Simulation summary

Task: estimate the DFT-r2SCAN result for the (11-21) face of GaCoHf (P-62m, hexagonal).
Answer: adsorption energy of the undissociated N2 molecule with the r²SCAN meta-GGA -1.47 eV